Simulation summary

| compound | method | energy difference ΔE with respect to the starting configuration [eV] |
|---|---|---|
| Si: the Si(001) surface with 1 C, 2 Cl and 1 Si added, structure 8ba7da | PBEsol | -0.22 |